Computed values

Crystal, Space group, Case, Theory, Remark, Ionization energy [eV]
La1 O9 V3, Pna21, (010) surface plane, PBEsol, -, 8.55
ordered KGa0.5Al0.5Te0.5Se1.5, Cmmm, (100) surface plane, r2SCAN, -, 3.89
dicalcium diarsenate (Ca2As2O7), P41212, (101) surface plane, r2SCAN, -, 6.95
hexagonal lanthanum sesquioxide, -, (01-11) surface plane, r2SCAN, -, 5.01
Ca1 Mn1 O5 Si1, C2/c, (100) surface plane, r2SCAN, -, 6.79
Br1 Cl5 Sr3, C2/m, (10-1) surface plane, r2SCAN+rVV10, -, 7.09
KLiCe2O5, I4/mcm, (102) surface, r2SCAN, -, 4.70
Ba1 O4 Tm2, Cmcm, (130) surface plane, r2SCAN, 4f levels left out, 4.14
layered perovskite NaLaTiO4, -, (001) surface plane, r2SCAN, -, 5.15
diboron trioxide (B2O3), R-3c, (0001) surface plane, r2SCAN, -, 7.54
Ir1 Mg2 O8 Sb1 Sn1, C2, (100) surface plane, r2SCAN, -, 4.61
K4 Se3 Zn1, P21/m, (001) surface plane, r2SCAN+rVV10, -, 3.28